Computed values

LDA predicts that CoTaO3 [R-3] (on the lattice of CoVO3) has a density of states within about 0.2 eV of the Fermi level of 0.630 states/eV per atom, a spin polarisation near the Fermi level of -98.64 % and a largest spin moment on one atom of 1.869 μB.